Calculations on a (100)-oriented surface of antiferrodistortive strontium titanium trioxide (11.1-Å-thick slab) with PBEsol (remark: doubtful: it includes the strain energy of another functional's geometry) yield a surface energy of 1.04 J/m2. With revPBE+D3(BJ), we obtain for the (010) surface of CuAl2 (Cmmm) (17.4 Å film) (remark: doubtful: it includes the strain energy of another functional's geometry) a surface energy of 1.99 J/m2. Calculations on a (001)-oriented surface of orthorhombic Nb<sub>2</sub>MoSi<sub>6</sub> (C222) (6.5-Å-thick slab) with r2SCAN yield a surface energy of 2.29 J/m2. With LDA, we obtain for a (100)-oriented surface of monoclinic RuPdGeSi (P2<sub>1</sub>) (14.4-Å-thick slab) (remark: doubtful: it includes the strain energy of another functional's geometry) a surface energy of 1.70 J/m2. With r2SCAN, we obtain for the (101) surface of LaMn2Si2 (I4/mmm) (11.1 Å film) (remark: doubtful: it includes the strain energy of another functional's geometry) a surface energy of 1.52 J/m2. With r2SCAN, we obtain for the (100) surface of WPtPd (Imm2) (5.5 Å film) (remark: doubtful: it includes the strain energy of another functional's geometry) a surface energy of 2.25 J/m2. With PBEsol, we obtain for a (110)-oriented surface of chalcopyrite cadmium tin diarsenide (8.6-Å-thick slab) a surface energy of 0.54 J/m2. Calculations on a (110)-oriented surface of tetragonal InGaSe<sub>2</sub> (P4/mmm) (8.6-Å-thick slab) with PBE yield a surface energy of 0.19 J/m2.